| crystal | space group | case | theory | remark | result |
|---|---|---|---|---|---|
| AlN | - | Hf–Mg complex (Hf_Al–Mg_Al), charge state -1, total spin 1/2, point group approx. Cs | DD-PBE0 on HSE06 geometries | - | net unpaired spin on all aluminum atoms combined 0.37 electrons; net unpaired spin on all hafnium atoms combined 0.31 electrons; net unpaired spin on all magnesium atoms combined 0.00 electrons; net unpaired spin on all nitrogen atoms combined 0.32 electrons |
| alpha-Al2O3 | R-3c | Ge on Al's site next to Y on Al's site, charge 0, spin 1/2, about C3 symmetry | PBEsol on HSE06 geometries | this charge is never the stable one | net unpaired spin on all aluminum atoms combined 0.03 electrons; net unpaired spin on all germanium atoms combined 0.36 electrons; net unpaired spin on all oxygen atoms combined 0.61 electrons; net unpaired spin on all yttrium atoms combined 0.00 electrons |